## rhombohedral ZrSc3Tl3Te8 [No. 166]
r²SCAN+rVV10 results
electronic density of states N(E_F) with SO coupling: 0.03 per eV per atom